DFT results

Task: estimate the PET-OMat-S (machine-learned potential) result for Pb2MnHgO4 (P4/mmm).
Answer: volume 18.6 Å^3/atom

Task: estimate the WC result for PbSrZr2O6 (Cmmm).
Answer: volume 13.9 Å^3/atom

Q: What does MACE-MPA-0 (machine-learned potential) give for perovskite SrTaNO2 (I4/mcm)?
A: The volume is 13.4 Å^3/atom.

Task: estimate the PBE+D3(BJ) result for ZrSnO4 (P-3m1) ((0001) in-plane biaxial strain of -0.75%).
Answer: volume 13.8 Å^3/atom

Q: What does MACE-MPA-0+D3(BJ) (machine-learned potential) give for half-Heusler LuNiBi?
A: The volume is 21.1 Å^3/atom.

Q: What does PBE+U give for MgVB3O7 (Cmme)?
A: The volume is 8.8 Å^3/atom.

Task: estimate the rSCAN result for ordered Sn0.25Ge0.625Si0.125 (P3m1).
Answer: volume 25.6 Å^3/atom

Q: What does GGA-PBEsol give for Fe3NiB2 (Fmm2) (under uniaxial strain of -1% in the [001] direction)?
A: The volume is 8.6 Å^3/atom.

Q: What does MACE-MPA-0 (machine-learned potential) give for Zn2BiBr (R-3m) (remark: doubtful: it relaxed to a cell whose proportions differ from the given one's by over 8%)?
A: The volume is 24.9 Å^3/atom.

Task: estimate the GFN1-xTB (tight binding) result for ordered Sn0.1Ge0.1Si0.8 (R3m).
Answer: volume 23.0 Å^3/atom

Task: estimate the GGA-PBEsol result for La3Ti2FeO9 (P4/mmm).
Answer: volume 11.6 Å^3/atom

Task: estimate the LAK result for MgSnN2 (R3m).
Answer: volume 14.3 Å^3/atom